formula, symmetry, case, method, remark, result
α-aluminum oxide, -, "Hf_Al-V_O pair, charge -2, spin 1/2, about C1 symmetry, nucleus: Al with 3 O at 1.92 to 2.08 Å, 2.63 Å from the atom with the most spin", HSE06, the isotropic part lacks core polarization, ²⁷Al principal hyperfine constant A_ii (smallest in magnitude) 268 MHz; intermediate-magnitude principal component of A(²⁷Al) 270 MHz; largest-magnitude principal value of the ²⁷Al hyperfine tensor 318 MHz
the reaction Si3H8* → SiH3SiH2* + SiH3* on Si-terminated NbSi2(10-12) precovered with 9.1 Cl per nm², -, 1.53 nm² cell, harmonic transition-state theory on RPBE//rev-vdW-DF2, "the surface itself rearranges; an adsorbed state may be short-lived; it may split as it lands; the layer has a lower arrangement that the search missed; the layer rearranges into a higher form than its reference, and a lower one may exist; the search may have missed a lower arrangement of the layer; may include a further rebuilding of the surface; getting through the layer probably has a higher barrier; only an estimate, as no saddle converged; the reactant is unbound in this method, so this means little", log10(k_f/s⁻¹) at 200 °C -16.3; log10(k_f/s⁻¹) at 300 °C -11.8; log10(k_f/s⁻¹) at 400 °C -8.6
gaseous W(CO)5(NH3), -, name: amminepentacarbonyltungsten, G0W0@ωB97X-D3(BJ)//ωB97X-D3(BJ), not checked against measurements, "ionization energy of occupied level 7, counted from the highest, degenerate levels grouped 15.1 eV; ionization energy of occupied level 8, counted from the highest, degenerate levels grouped 15.3 eV; ionization energy of occupied level 9, counted from the highest, degenerate levels grouped 15.6 eV; ionization energy of occupied level 10, counted from the highest, degenerate levels grouped 16.1 eV; ionization energy of occupied level 11, counted from the highest, degenerate levels grouped 17.7 eV; ionization energy of occupied level 12, counted from the highest, degenerate levels grouped 18.4 eV"
adsorbed H2 reacting with adsorbed Cl to give adsorbed HCl plus adsorbed H on the Al/Sc-terminated (111) surface of Al3Sc precovered with 8.6 Cl per nm², -, slab cell with a surface area of 1.16 nm², r2SCAN+rVV10//rev-vdW-DF2, the same calculation in rev-vdW-DF2 missed its lab check on clean surfaces' barriers, activation energy relative to the separately adsorbed reactants 1.36 eV; reverse activation barrier from the separately adsorbed products 0.49 eV
Ni(tmeda)Cl2* + AlCl3* → Ni(tmeda)Cl* + AlCl4* on Al-terminated Ni2Al3(10-11), -, tmeda: tetramethylethylenediamine, harmonic transition-state theory on RPBE//rev-vdW-DF2, "the path may rise further; a much lower path may exist; only an estimate, as no saddle converged", "log10 of the forward rate constant in s⁻¹ at 200 °C, per site at unit coverages -8.0; log10 of the forward rate constant in s⁻¹ at 300 °C, per site at unit coverages -4.6; log10 of the forward rate constant in s⁻¹ at 400 °C, per site at unit coverages -2.2; log10(k_rev/s⁻¹) at 300 °C, per site at unit coverages -3.6"
La2O3 in the amorphous state, -, "reaction La-O + HCl → La-Cl + H-O of one molecule with one La-O bond, single 2.33 Å bond picked for low TS energy, attacked La 5-fold coordinated by O, leaving O 3-fold coordinated by La with its other bonds at 104° and 141° to this one", PBE0-D3(BJ) on r2SCAN+rVV10 geometries, a learned potential made the glass, theoretical Γ-point band gap of the cell before the molecule is introduced 5.41 eV
non-polar Pbcn phase of HfO2 with 6.25% of the cations replaced by Al and 6.25% by Nb, -, "polar-phase (001) in-plane lattice, ε_∥ = 0%, this phase in its lowest-energy epitaxial orientation, single quasirandom Hf28Al2Nb2O64 supercell", HSE06 on r2SCAN+rVV10 geometries, not checked against measurements, "energy difference from the polar Pca2_1 film, E − E_film(Pca2_1) -12.0 meV per formula unit"
homogeneous gas-phase silylation step SiF4 + SiH2Cl2 → SiHCl2SiF3 + HF, -, -, PBE0-D3(BJ)//ωB97X-D3(BJ), not checked against measurements, "enthalpy of activation at 298 K (singlet pathway, from separated reactants) 280.3 kJ/mol"
argutite (germania), -, "As_Ge-As_Ge pair, charge 0, atom: As with 6 O at 1.94 to 2.14 Å, part of the defect", r2SCAN, -, ground-state Bader charge of As 1.94 e
low-cristobalite SiO2(101) (single-silanol coverage: 4.9 nm⁻²), -, "band of the O-H stretch of OH bonded to Al (2 modes per cell) at the reacting site before the step Al-O-H* + Hf(NMe2)4 → Al-O-Hf(NMe2)3* + HNMe2 (earlier: AlMe3 monomer binds at O-H and loses Me as CH4, then H2O replaces the grafted group's Me with OH, releasing CH4 (twice)), 1.6 nm² per periodic cell", rev-vdW-DF2, -, mean length of the bonds involved in the stretch 0.967 Å
cubic platinum dialuminide, Fm-3m, "CaF2-type lattice, uniaxial strain perpendicular to (100), no lateral (Poisson) relaxation", r2SCAN, past the first instability in r2SCAN, length of the most stretched Al–Al bond at 27% tensile strain 3.746 Å; length of the most stretched Al–Al bond at 30% tensile strain 3.834 Å; length of the most stretched Al–Al bond at 33% tensile strain 3.923 Å; length of the most stretched Al–Al bond at 36% tensile strain 4.011 Å; length of the most stretched Al–Al bond at 39% tensile strain 4.100 Å; length of the most stretched Al–Al bond at 42% tensile strain 4.188 Å
amorphous Ga-Zn oxide (Ga:Zn = 2:1), -, "Zn atom (bonded to 4 O; 3.44 Å from the defect) at interstitial H (charge -1; as H on metal; nearest metals Ga at 1.7 Å, Zn at 1.8 Å, Ga at 2.2 Å, Zn at 3.0 Å and Ga at 3.1 Å)", r2SCAN, such values missed their lab check; a learned potential made the glass; usually not the lowest form at this charge, ⁶⁷Zn NMR quadrupolar coupling parameter C_Q 27.4 MHz; quadrupolar asymmetry 0.54
Ge(110) with every top Ge atom bearing a single F, -, "etch step (*Ge)GeF3 + Br(g) → *Ge• + GeBrF3(g) (Br• breaking the last Ge-Ge back bond; once the site has reacted with 2 F2), 1.36 nm² slab cell", RPBE//r2SCAN+rVV10, r2SCAN+rVV10 missed its lab check on barriers; other bonds change too; semilocal DFT tends to lower or remove radicals' barriers, "E_TS − E_products(ads) 2.91 eV; overall barrier height with desorption, max(E_j − E_i) for state j after state i 0.44 eV"
trigonal divanadium nitride, P-31m, Fe_i, r2SCAN, -, net Bader charge of iron -1.18 e; local magnetic moment on Fe 0 μB; Ω_rel 12.9 Å³; minimum Fe-V distance 2.02 Å
"Si0.5Ge0.5(100) in which the dimer Si carries OH and the dimer Ge carries H, alternating sides along the row", -, "band of the Ge-H stretch of GeH bonded to Ge and two Si (one mode per cell) at the reacting site after the step O-H* + Hf(NMe2)4 → O-Hf(NMe2)3* + HNMe2, 1.2 nm² per periodic cell", rev-vdW-DF2, one random arrangement of the alloy; the product may have lower forms, harmonic wavenumber 1926 cm-1
cubic ordered Mg0.25Zn0.75Se, P-43m, "As_i, alloy with ordered site occupancies", G0W0@r2SCAN + r2SCAN relaxation energies, a lower state may be missing; a charge may not be stable; the host's gap may be too narrow; not converged with the cell's size; not checked against measurements, (+/0) charge transition level above the VBM 2.04 eV; (0/-) charge transition level above the VBM 2.02 eV